Calculated properties

Q: What does DD-PBE0 on HSE06 geometries give for a substitutional Mn impurity at the Hf site in monoclinic HfO2 in P21/c (charge 0, spin 3/2, about C1 symmetry, nucleus: Hf with 7 O at 2.05 to 2.27 Å, 3.29 Å from the atom with the most spin) (remark: hardly checked against measurements for such a metal; the isotropic part lacks core polarization)?
A: The isotropic ¹⁷⁷Hf hyperfine coupling a is 4.69 MHz and the axial ¹⁷⁷Hf hyperfine coupling b (A∥ = a + 2b) is 0.33 MHz.